With HSE06 on r²SCAN geometries, we obtain for 3C-SiC (F-43m) with Ga on 3.7% of the Si sites (1.8×10²¹ cm⁻³) (periodic array of neutral dopants, at the undoped r2SCAN lattice, no spin-orbit coupling) (remark: not checked against measurements) a Ga share of the CB edge of 2.4 % and a conduction-band-edge spin splitting ΔE_c (minority − majority) of 0.001 eV.